Simulation summary

Q: What does r²SCAN+rVV10 give for CsAlP2Se6S (space group C2)?
A: The nearest neighbours (P–S) is 2.15 Å, the nearest neighbours (P–Se) is 2.18 Å, the nearest neighbours (Al–Se) is 2.54 Å and the nearest neighbours (Cs–S) is 3.54 Å.

Task: estimate the r²SCAN result for Ra3Rh(CN)3 (space group P63/m).
Answer: nearest neighbours (C–N) 1.23 Å, nearest neighbours (Rh–C) 1.91 Å and nearest neighbours (Ra–N) 2.86 Å

Task: estimate the r²SCAN+U result for Ni6OF11 (space group Pm).
Answer: nearest neighbours (Ni–O) 1.90 Å and nearest neighbours (Ni–F) 1.99 Å

Q: What does r²SCAN give for Sr2CaZn3 (space group P4/mmm, no. 123)?
A: The nearest neighbours (Ca–Zn) is 3.17 Å and the nearest neighbours (Sr–Zn) is 3.34 Å.

Task: estimate the r²SCAN result for TaV2Fe3 (space group P4/mmm, no. 123).
Answer: nearest neighbours (V–Fe) 2.51 Å and nearest neighbours (Ta–Fe) 2.68 Å

Task: estimate the r²SCAN result for ScPd4Zn5 (space group P4/mmm, no. 123).
Answer: nearest neighbours (Pd–Zn) 2.60 Å and nearest neighbours (Sc–Zn) 2.87 Å

Q: What does r²SCAN give for Ti4V2In5 (space group P2/m)?
A: The nearest neighbours (V–V) is 1.99 Å, the nearest neighbours (Ti–V) is 2.64 Å, the nearest neighbours (V–In) is 2.92 Å and the nearest neighbours (In–In) is 2.93 Å.

Q: What does r²SCAN+rVV10 give for C15H14N2O2 (space group P-1, no. 2)?
A: The nearest neighbours (O–N) is 1.44 Å.